Computed values

formula & space group & system & theory & remark & heat of formation [eV/atom] & experimental value \\
\hline
rhombohedral BaC$_2$O$_2$N$_2$ & #167 & - & DFT-r2SCAN & - & -1.37 & - \\
Ni$_{0.75}$Ru$_{0.25}$Si & #198 & configurationally random alloy & DFT-r2SCAN & Its Ni was calculated without spin, though such an ion may have a moment. In our three tests the state with spin was the lower, so these values may be a wrong state's & -0.48 & - \\
Cu2ZnSi0.375Ge0.625S4 & Pmn21 & random alloy & DFT-r2SCAN & - & -0.60 & - \\
orthorhombic SnTe & #62 & - & r2SCAN+rVV10 & - & -0.27 & SnTe (Fm-3m): formation enthalpy -61.3 kJ/mol (298 K) \\
YRh2B2C & I4/mmm & - & DFT-r2SCAN & - & -0.67 & - \\
ZnS$_{0.109}$Se$_{0.891}$ & #216 & configurationally random alloy & DFT-r2SCAN & - & -0.86 & - \\
rutile IrO$_2$ & - & - & DFT-r2SCAN & - & -0.95 & formation enthalpy -241.5 kJ/mol (298 K) \\
orthorhombic Nb$_2$B$_3$ & #63 & - & DFT-r2SCAN & - & -0.82 & - \\